Computed values

Within r2SCAN+rVV10, rhombohedral Pd$_{3}$CuAs$_{8}$ in R$\bar{3}$ is found to have a bulk modulus of 119 GPa.

The (0001) surface of Pt8Te in P-3m1 (sites: 1) was studied in RPA, on RPBE's structures, where its adsorption energy of H in the RPA equals -0.33 eV, its adsorption energy of OOH in the RPA equals 4.22 eV and its adsorption energy of H less that of OOH in the RPA equals -4.55 eV.

Ca2NiTeO6 in P21/c was studied in DFT (r2SCAN), where its theoretical least direct gap equals 2.47 eV.

monoclinic BiZnO$_{2}$Cl in P2$_{1}$/m was studied in r2SCAN+rVV10, where its bulk modulus equals 42 GPa.

triclinic Sr$_{23}$LaPaTe$_{7}$O$_{48}$ in P$\bar{1}$ was studied in r2SCANh, where its theoretical band gap equals 4.58 eV.

Within DFT (r2SCAN), monoclinic Ga(OH)$_{2}$F in P2$_{1}$/c is found to have an electrons' distance to the next band at their edge of 2.43 eV, a holes' least distance to the next band, among the states near their edge of 0.00 eV, a hole mass in the lightest direction of 8.50 mₑ, a hole mass in the heaviest direction of 20.87 mₑ, a distance from the holes' edge to the other spin's of 0.00 eV and a holes' distance to the next band at their edge of 0.14 eV.

A (103) slab of tetragonal Li$_{7}$BiS$_{2}$ in I4$_{1}$md was studied in r2SCAN+rVV10, where its surface energy equals 0.58 J/m².

monoclinic SrLaZnSbO$_{6}$ in P2$_{1}$ was studied in hybrid DFT (HSE06), where its theoretical least direct gap equals 4.35 eV and its theoretical band gap with spin-orbit coupling equals 4.35 eV.

Within r2SCAN+rVV10, cubic RbBi$_{2}$ in Fd$\bar{3}$m is found to have a formation energy of -0.38 eV per atom.

tetragonal CsNi$_{10}$Sn$_{2}$Te$_{4}$ in P4/mmm was studied in r2SCAN+rVV10, where its mean surface energy of the equilibrium shape equals 0.56 J/m², its share of the equilibrium shape on its main form of face equals 59 %, its flatness of the equilibrium shape equals 3.1, its elongation of the equilibrium shape equals 1, its sphericity of the equilibrium shape equals 0.76 and its formation energy of a 5 nm particle equals -0.181 eV per atom.

cinnabar-type HgTe was studied in optB86b-vdW, where its net magnetic moment equals 0.00 μB per atom.

Within DFT (r2SCAN), a (100) slab of orthorhombic CaNb$_{2}$Se$_{4}$ in Pbcn (remark: may be polar) is found to have a surface energy of 1.01 J/m².

Within hybrid DFT (HSE06), cubic Li$_{3}$TaO$_{4}$ in I$\bar{4}$3m is found to have a net magnetic moment of 0.00 μB per atom.

orthorhombic Ra$_{2}$Pa$_{2}$O$_{7}$ in Cmcm was studied in DFT (r2SCAN), where its formation energy equals -3.60 eV per atom.

Within DFT (r2SCAN), CoFeV5N7 in P3m1 is found to have a shear modulus of 211 GPa and a Young's modulus of 509 GPa.

Within DFT (r2SCAN), tetragonal Li$_{4}$Be$_{3}$ZnSb$_{4}$ in I$\bar{4}$2m is found to have a formation energy of -0.36 eV per atom.

Within DFT (r2SCAN), tetragonal Rb$_{2}$CaTeO$_{4}$F$_{2}$ in I4/mmm is found to have a theoretical band gap of 2.70 eV.

Within hybrid DFT (HSE06), orthorhombic Ca$_{6}$HfO$_{8}$ in Fmmm is found to have a theoretical band gap of 5.39 eV.

Within r2SCAN+U ΔSCF, scaled to measurement, tetragonal Cs$_{2}$NaYBr$_{6}$ in I4/m is found to have an energy of Ce³⁺'s lowest 4f-5d absorption of 3.47 eV and an energy of Ce³⁺'s 5d-4f emission of 3.37 eV.

YInAs2 in P3m1 was studied in hybrid DFT (HSE06), where its theoretical band gap equals 0.90 eV.

rhombohedral Na$_{2}$NiAl$_{10}$O$_{17}$ in R$\bar{3}$m was studied in hybrid DFT (HSE06), where its theoretical least direct gap equals 4.92 eV.

A (10$\bar{1}$) slab of monoclinic ZrAs$_{2}$O$_{7}$ in P2$_{1}$ was studied in DFT (r2SCAN), where its ionization potential equals 8.79 eV.

Within DFT (r2SCAN), SrThCu2Ge2N2 in P4mm is found to have a formation energy of -0.74 eV per atom.

Within DFT (r2SCAN), monoclinic BaRh$_{2}$Se$_{4}$ in P2$_{1}$/m is found to have a net magnetic moment of 0.00 μB per atom.

A H$_\text{i}$ center in GdAlO$_{3}$ perovskite was studied in DFT (r2SCAN), where its volume that one added H atom takes up equals 5.5 Å³ and its change of the cell's net moment with one H atom added equals 0.05 μB.

A (100) slab of tetragonal Tl$_{2}$Ba$_{3}$O$_{6}$ in I4/mmm was studied in DFT (r2SCAN), where its work function equals 3.91 eV.

Within DFT (r2SCAN), CoOs3As8 in C2/m is found to have a volume of 16.8 Å³ per atom.

monoclinic Ag$_{12}$Cd$_{5}$HfSn$_{5}$TcTe$_{12}$Se$_{12}$ in C2 was studied in r2SCAN+rVV10, where its formation energy equals -0.28 eV per atom.

Within DFT (r2SCAN), orthorhombic BaCdO$_{2}$ in Pnma is found to have a density of 6.91 g/cm³, an energy above competing phases of -22 meV/atom and a cohesive energy of 4.25 eV/atom.

orthorhombic Zr$_{16}$TlPbC$_{8}$Te$_{6}$ in Amm2 was studied in DFT-PBEsol, where its net magnetic moment equals 0.00 μB per atom.

Pr2CoSi in R3m was studied in r2SCAN+rVV10, where its barrier to sliding equals 1.97 meV/Å² and its barrier to sliding, at the harder gap if there are two equals 1.97 meV/Å².

Ti2SiSeS in P4/nmm was studied in DFT (r2SCAN), where its theoretical band gap equals 0.00 eV.